V₃InCd₂Ag₂O₁₂(110) (Cc, No. 9) / r²SCAN (remark: may be polar) / surface formation energy: 0.8 J/m2